Calculated properties

At the scalar-relativistic LDA level, an isolated pair of neutral V and Hf atoms (lowest electronic state found, head-on collision, by centre-of-mass energy) (remark: not checked against measurements; lacks spin-orbit coupling, which matters here) shows a r_min(E = 1 eV) of 1.578 angstrom, a r_min(E = 3 eV) of 1.530 angstrom, a r_min(E = 10 eV) of 1.416 angstrom, a r_min(E = 30 eV) of 1.254 angstrom and a r_min(E = 100 eV) of 1.034 angstrom.
At the HSE06-D3(BJ)//r2SCAN+rVV10 level, the reaction MoO2Cl2 → MoOCl2* + O* on Si(100)-(2×1), with one H on each dimer atom (1.18 nm² cell) (remark: r2SCAN+rVV10 missed its lab check on barriers; a lower, reacted state exists; a spin crossing wasn't calculated; a structure isn't fully relaxed; the path was followed in a higher electronic state) shows an activation barrier from the adsorbed state of 1.18 eV.
According to harmonic transition-state theory on optB88-vdW//rev-vdW-DF2, the reaction Mo((CH3)3CN)* → Mo* + (CH3)3CN* on Si-terminated Mo3Si(110) (remark: the same calculation in rev-vdW-DF2 missed its lab check on barriers) has a log10 of the rate constant of the forward reaction in s⁻¹ at 200 °C of 1.4, a log10 of the rate constant of the forward reaction in s⁻¹ at 300 °C of 3.4, a log10 of the rate constant of the forward reaction in s⁻¹ at 400 °C of 4.8 and a 300 °C reverse rate constant per site at unit coverages, log10(k/s⁻¹) of 6.7.
At the r2SCAN meta-GGA level, a Zn atom (bonded to 5 O; to 4 O without the defect; 2.69 Å from the defect) at interstitial H (charge -1; as a hydroxyl; nearest metals Zn at 2.3 Å, Ga at 2.4 Å, Zn at 2.6 Å, Ga at 2.7 Å and Zn at 2.7 Å) in non-crystalline InGaZnO4 (remark: such values missed their lab check; a learned potential made the glass; the structure isn't a minimum in HSE06; it may ionize in a larger cell; metals trap two of the electrons, and in HSE06 such forms are almost never as stable as charge +1; includes a lasting rearrangement of the glass; the sign means little, as η is near 1) shows a zinc-67 quadrupolar coupling C_Q of -16.1 MHz and an asymmetry parameter η of the electric field gradient tensor of 0.95.